First-principles data

amorphous In-Ga oxide (In:Ga = 2:1), mean spectrum of 8 random O atoms, defect-free, quenched sample 1, 1 eV broadening, energy scale calibrated to ZnO's measured peak; LAK with a full core hole on r2SCAN geometries (remark: not checked against measurements; a learned potential made the glass); cross section at the 1st of 3 maxima in the O K-edge NEXAFS spectrum: 0.89 Mb; O K-edge XAS peak cross-section (peak 2 of 3): 0.81 Mb; absolute height of the 3rd of 3 oxygen K-edge absorption peaks: 0.36 Mb
In-Ga-Zn oxide (amorphous, 2:1:2 metal atomic ratio), O atom (neighbours In at 2.06 Å (which has 6 O), In at 2.08 Å (5 O), Zn at 2.09 Å (5 O), Zn at 2.20 Å (5 O)), pristine structure from quench run 5, 1 eV line broadening, absolute energy scale set by the measured peak of ZnO; r2SCAN with half a core hole (remark: not checked against measurements; a learned potential made the glass); cross section at the 1st of 4 maxima in the O K-edge NEXAFS spectrum: 0.95 Mb; O K-edge XAS peak cross-section (peak 2 of 4): 0.82 Mb; absolute height of the 3rd of 4 oxygen K-edge absorption peaks: 0.85 Mb; photoabsorption cross-section σ at O K-edge peak 4 of 4: 0.38 Mb
amorphous ternary oxide containing indium and zinc in a mole ratio of 1 to 5, O atom (neighbours Zn at 1.90 Å (which has 4 O), Zn at 1.92 Å (4 O), Zn at 1.96 Å (4 O), In at 2.22 Å (5 O)), pristine structure from quench run 1, 1 eV line broadening, absolute energy scale set by the measured peak of ZnO; r2SCAN with half a core hole (remark: not checked against measurements; a learned potential made the glass); cross section at the 1st of 3 maxima in the O K-edge NEXAFS spectrum: 1.04 Mb; O K-edge XAS peak cross-section (peak 2 of 3): 1.11 Mb; absolute height of the 3rd of 3 oxygen K-edge absorption peaks: 0.46 Mb
amorphous ternary oxide containing gallium and zinc in a mole ratio of 1 to 1, mean spectrum of 64 random O atoms, defect-free, 1 eV broadening, energy axis calibrated against the measured ZnO peak; LAK with a full core hole on r2SCAN geometries (remark: not checked against measurements; a learned potential made the glass); X-ray absorption cross section at the single peak of the oxygen K edge: 1.03 Mb
amorphous ternary oxide containing gallium and zinc in a mole ratio of 1 to 2, O atom (neighbours Ga at 1.83 Å (which has 4 O), Zn at 1.90 Å (3 O), Zn at 2.01 Å (4 O); 2.82 Å from the defect) at an O vacancy (charge 0; the missing O was bonded to 1 Ga and 3 Zn; nearest metals Zn at 1.5 Å, Ga at 1.7 Å, Zn at 2.0 Å, Zn at 3.1 Å and Zn at 3.2 Å), 1 eV broadening, energies calibrated against the measured ZnO peak; LAK with a full core hole on r2SCAN geometries (remark: not checked against measurements; a learned potential made the glass); cross section at the 1st of 5 maxima in the O K-edge NEXAFS spectrum: 0.92 Mb; O K-edge XAS peak cross-section (peak 2 of 5): 0.68 Mb; absolute height of the 3rd of 5 oxygen K-edge absorption peaks: 0.60 Mb; photoabsorption cross-section σ at O K-edge peak 4 of 5: 0.45 Mb; photoabsorption cross-section σ at O K-edge peak 5 of 5: 0.44 Mb
amorphous ternary oxide containing indium and zinc in a mole ratio of 5 to 1, O atom (neighbours Zn at 1.98 Å (which has 4 O), In at 2.13 Å (4 O), In at 2.14 Å (6 O), In at 2.23 Å (6 O)), pristine structure from quench run 4, 1 eV line broadening, absolute energy scale set by the measured peak of ZnO; LAK with a full core hole on r2SCAN geometries (remark: not checked against measurements; a learned potential made the glass); cross section at the 1st of 2 maxima in the O K-edge NEXAFS spectrum: 1.12 Mb; O K-edge XAS peak cross-section (peak 2 of 2): 0.98 Mb
amorphous InGaZnO4 of low density (5.24 g/cm³), O atom (neighbours Ga at 1.85 Å (which has 4 O), Zn at 1.98 Å (4 O), In at 2.17 Å (6 O)), defect-free, quenched sample 8, 1 eV broadening, energy scale calibrated to ZnO's measured peak; LAK with a full core hole on r2SCAN geometries (remark: not checked against measurements; a learned potential made the glass); cross section at the 1st of 2 maxima in the O K-edge NEXAFS spectrum: 0.75 Mb; O K-edge XAS peak cross-section (peak 2 of 2): 1.15 Mb
amorphous In-Zn oxide (In:Zn = 1:2), O atom (neighbours Zn at 1.92 Å (which has 4 O), Zn at 1.95 Å (4 O), In at 2.09 Å (6 O); 3.96 Å from the defect) at an O vacancy (charge 0; the missing O was bonded to 2 In and 2 Zn; nearest metals In at 1.5 Å, Zn at 1.9 Å, In at 2.6 Å, Zn at 3.0 Å and Zn at 3.0 Å), 1 eV broadening, energy scale calibrated to ZnO's measured peak; LAK with a full core hole on r2SCAN geometries (remark: not checked against measurements; a learned potential made the glass); cross section at the 1st of 3 maxima in the O K-edge NEXAFS spectrum: 0.91 Mb; O K-edge XAS peak cross-section (peak 2 of 3): 0.66 Mb; absolute height of the 3rd of 3 oxygen K-edge absorption peaks: 0.46 Mb
amorphous In-Ga oxide (In:Ga = 1:5), O atom (neighbours Ga at 1.86 Å (which has 4 O), Ga at 1.87 Å (4 O), In at 2.17 Å (6 O)), defect-free, quenched sample 8, 1 eV broadening, energy scale calibrated to ZnO's measured peak; r2SCAN with half a core hole (remark: not checked against measurements; a learned potential made the glass); cross section at the 1st of 4 maxima in the O K-edge NEXAFS spectrum: 0.80 Mb; O K-edge XAS peak cross-section (peak 2 of 4): 1.30 Mb; absolute height of the 3rd of 4 oxygen K-edge absorption peaks: 1.13 Mb; photoabsorption cross-section σ at O K-edge peak 4 of 4: 0.47 Mb
amorphous In-Ga-Zn oxide (In:Ga:Zn = 5:1:3), O atom (neighbours Ga at 1.97 Å (which has 5 O), Zn at 2.04 Å (4 O), In at 2.09 Å (5 O), In at 2.33 Å (7 O)), defect-free, quenched sample 5, 1 eV broadening, energy scale calibrated to ZnO's measured peak; LAK with a full core hole on r2SCAN geometries (remark: not checked against measurements; a learned potential made the glass); cross section at the 1st of 2 maxima in the O K-edge NEXAFS spectrum: 0.95 Mb; O K-edge XAS peak cross-section (peak 2 of 2): 0.73 Mb
amorphous ternary oxide containing indium and zinc in a mole ratio of 1 to 3, O atom (neighbours Zn at 1.97 Å (which has 4 O), Zn at 2.02 Å (4 O), Zn at 2.04 Å (4 O), In at 2.22 Å (6 O)), pristine structure from quench run 5, 1 eV line broadening, absolute energy scale set by the measured peak of ZnO; r2SCAN with half a core hole (remark: not checked against measurements; a learned potential made the glass); cross section at the 1st of 2 maxima in the O K-edge NEXAFS spectrum: 1.46 Mb; O K-edge XAS peak cross-section (peak 2 of 2): 0.51 Mb
amorphous ternary oxide containing gallium and zinc in a mole ratio of 2 to 1, O atom (neighbours Ga at 1.81 Å (which has 4 O), Ga at 1.84 Å (5 O), Zn at 2.06 Å (4 O); 3.53 Å from the defect) at an O vacancy (charge 0; the missing O was bonded to 2 Ga and 1 Zn; nearest metals Ga at 1.4 Å, Ga at 1.6 Å, Zn at 2.4 Å, Ga at 3.1 Å and Ga at 3.3 Å), 1 eV broadening, energies calibrated against the measured ZnO peak; r2SCAN with a full core hole (remark: not checked against measurements; a learned potential made the glass); cross section at the 1st of 4 maxima in the O K-edge NEXAFS spectrum: 0.98 Mb; O K-edge XAS peak cross-section (peak 2 of 4): 0.67 Mb; absolute height of the 3rd of 4 oxygen K-edge absorption peaks: 0.57 Mb; photoabsorption cross-section σ at O K-edge peak 4 of 4: 0.35 Mb